Calculated properties

SrPt2ZnGe, film, in (100) orientation,, about 9 Å thick (on the ordered crystal's own axes), with Pd for the outermost Pt
functional: HSE12s
workfunction: 3.62 eV

Ag3ZnIn3 (space group P63/mmc), (0001) surface, 6.7 Å film
functional: r2SCAN meta-GGA
workfunction: 4.20 eV

Ti5TaRu6 (space group Immm), (001)-oriented surface, 13.0 Å film
functional: PET-OMat-S (machine-learned potential)
surface energy per unit area: 2.40 J m-2

Sc6PtSe2 (space group P-62m), (10-10)-oriented surface, 12.9 Å film
functional: DFT (PBEsol)
workfunction: 3.33 eV

Ga3Al5N7As (space group Cm), V_N⁰ (site 6 of 7), 32-atom cell, from the pure elements
functional: HSE06 hybrid DFT
remark: doubtful: it includes the strain energy of another functional's geometry
defect formation energy: 4.68 eV

wolframite-type ScTaO4 (space group P2/c), Al_Ta, 1 in 4
functional: r2SCAN+D3(BJ)
total spin moment ms of the cell: 2 Bohr magnetons
maximum spin magnetic moment on a single atom: 0.737 Bohr magnetons

TaSi (space group P213)
functional: WC
calculated electronic band gap: 0.00 eV

Ir4Ni5 (space group I4/mmm), (110)-oriented surface, 11.0 Å film
functional: vdW-DF2
workfunction: 5.09 eV

NbIr8 (space group I4/mmm), V_Ir⁰ (next to 10 Ir and 2 Nb), 27-atom cell
functional: MS0
density of electronic states g(E) within roughly 0.4 eV on either side of the Fermi level: 0.947 states/eV per atom

SrCo3Ge2 (space group P6/mmm)
functional: HSE06 hybrid DFT
density of electronic states g(E) within roughly 0.4 eV on either side of the Fermi level: 0.354 states/eV per atom

ThSe2Cl2 (space group C2/m), 2D form, 1 layer
functional: rVV10
electron affinity: 4.30 eV

RuCo2Cu (space group I-4m2), (100) surface, 5.3 Å film
functional: r2SCAN meta-GGA
surface energy per unit area: 2.38 J m-2

Pt2AgB (space group R3m), (11-20)-oriented surface, 9.1 Å film
functional: r2SCAN+rVV10
remark: doubtful: it includes the strain energy of another functional's geometry
surface energy per unit area: 1.69 J m-2

HfZn8 (space group I4/mmm), (100)-oriented surface, 8.3 Å film
functional: vdW-DF-C09
workfunction: 4.00 eV

L21 TiCu2Al, vanadium substituting for Ti, 1 in 8
functional: DFT (PBEsol)
density of electronic states g(E) within roughly 0.4 eV on either side of the Fermi level: 0.521 states/eV per atom
spin polarization P close to the Fermi level: 11.44 %
total spin moment ms of the cell: 0.943 Bohr magnetons
maximum spin magnetic moment on a single atom: 0.971 Bohr magnetons

TiCuAl (space group Amm2), Li substituting for Cu (site 2 of 3), 1 in 12
functional: r2SCAN meta-GGA
density of electronic states g(E) within roughly 0.4 eV on either side of the Fermi level: 0.513 states/eV per atom
spin polarization P close to the Fermi level: -1.56 %
total spin moment ms of the cell: 15.92 Bohr magnetons
maximum spin magnetic moment on a single atom: 1.204 Bohr magnetons